DFT results

Formula, System, Functional, Remark, out-of-plane IR intensity per cell [km/mol]
α-cristobalite SiO₂(101) surface with 4.9 single silanol groups per nm², "band of the O-H stretch of hydrogen-bonded OH bonded to Si (the higher in wavenumber of 2 such; one mode per cell) at the reacting site after the step Si-O-H* + HfCl4 → Si-O-HfCl3* + HCl (earlier: SiCl4 binds at O-H and loses Cl as HCl, then H2O replaces the grafted group's Cl with OH, releasing HCl (three times)), supercell cross-section 1.6 nm²", GGA-PBEsol, not checked against measurements; the product may have lower forms, 200
(0001)-oriented β-Si₃N₄ with 6.0 NH₂ and 6.0 NH surface species per nm², "band of the rock of NH2 bonded to Si (one mode per cell) at the reacting site before the step N-HfCl3* + N2H4 → N-HfCl2(NHNH2)* + HCl (earlier: HfCl4 binds at N-H and loses Cl as HCl), supercell cross-section 1.5 nm²", r2SCAN+rVV10, "not checked against measurements; less sure, as it couples to atoms that were held", 14